First-principles data

We ran PBEsol on Bi2Ge3O9 (space group P63/m, no. 176) (remark: doubtful: it includes the strain energy of another functional's geometry) and found that its heat of formation is -1.40 eV/atom. We ran r²SCAN+SOC on a neutral V vacancy in V2Ir3Zn (space group P4/mmm) (24-atom cell) and found that its D(E) averaged from about 0.4 eV below to about 0.4 eV above E_F is 0.715 states/eV per atom. We ran r²SCAN on a slab cut parallel to the (001) plane of SrZn (~12 Å thick, outermost Zn replaced by Hg) and found that its vacuum work function is 2.81 eV. We ran PBEsol on BaSr2Zn3O6 (space group C2, no. 5) and found that its K_0 is 97 GPa. We ran LDA on Mg4ZnS3Se2 (space group Cm, no. 8) and found that its m_e* is 0.19 m₀. We ran HSE06 on the (100) surface of BeZn4S5 (space group I-4m2) (7.4 Å film) and found that its theoretical direct band gap is 3.905 eV. We ran PBEsol on Co3RhAs4P4 (space group P1) and found that its average volume per atom is 14.4 A^3/atom. We ran r²SCAN+SOC on Y3PdCu2 (space group P4/mmm, no. 123) and found that its D(E) averaged from about 0.2 eV below to about 0.2 eV above E_F is 0.691 states/eV per atom.